First-principles data

FeB-type hafnium monosilicide / LDA / DOS within ~0.4 eV of EF 0.275 states/eV per atom
CsAsF6 (R-3) / PW91 / computed minimum direct energy gap 4.928 eV
Ca2PbP2 (P-4m2) / rSCAN / reciprocal of the direction-averaged inverse hole effective mass 0.400 m_e
Hg3SeTe2 (P3m1) / MACE-MPA-0 (machine-learned potential) / formation energy -0.19 eV per atom